Computed values

the tetragonal Cu2Te2Tl(101) surface (#139) (3.9-Å-thick slab) was studied in r²SCAN, where its WF equals 5.10 eV.